Simulation summary

crystal & space group & system & theory & remark & result \\
\hline
FeGe$_{2}$F$_{6}$ & P$\bar{1}$ & -3% equibiaxial strain in (001) & PBEsol+DMFT & - & maximum long-time d-shell magnetic moment in the paramagnetic phase 3.915 μB; maximum equal-time d-shell moment 3.926 μB \\
MnCa$_{2}$O$_{4}$ & I4/mmm & - & PBEsol+DMFT & not the ground state & maximum long-time d-shell magnetic moment in the paramagnetic phase 2.890 μB; maximum equal-time d-shell moment 3.099 μB \\
VHf$_{3}$N & Pm$\bar{3}$m & - & PBEsol+DMFT & - & maximum long-time d-shell magnetic moment in the paramagnetic phase 1.049 μB; maximum equal-time d-shell moment 2.217 μB; quasiparticle mass renormalization 1.641 \\
AlRu$_{2}$Y$_{3}$ & P4/mmm & - & PBEsol+DMFT & - & maximum long-time d-shell magnetic moment in the paramagnetic phase 0.025 μB; maximum equal-time d-shell moment 1.452 μB; quasiparticle mass renormalization 1.060 \\